Simulation summary

PBE predicts that a nanosheet of BiSbSe$_{2}$Te has a conduction band minimum below the vacuum level of 4.83 eV. r2SCAN predicts that a nanosheet of H$_{2}$MnO$_{2}$ (+2% biaxial strain in its plane) has a conduction band minimum below the vacuum level of 1.27 eV. HSE03 predicts that a nanosheet of LuTaS$_{2}$Se$_{2}$ (remark: doubtful) has a conduction band minimum below the vacuum level of 6.06 eV. PBEsol gives a nanosheet of Mn$_{2}$AsPS$_{6}$ (+1.5% biaxial strain in its plane) (remark: doubtful) a conduction band minimum below the vacuum level of 4.73 eV. LAK gives a nanosheet of ordered Hf$_{0.5}$Zr$_{0.5}$Se$_{2}$ a conduction band minimum below the vacuum level of 4.97 eV. PBE predicts that a nanosheet of ScInSe$_{3}$ has a conduction band minimum below the vacuum level of 6.19 eV. rSCAN predicts that a sheet of W3Se5S (+1% biaxial strain in its plane) (remark: doubtful) has a conduction band minimum below the vacuum level of 3.64 eV. LDA predicts that a sheet of ZrS2 (+0.75% biaxial strain in its plane) has a conduction band minimum below the vacuum level of 5.50 eV.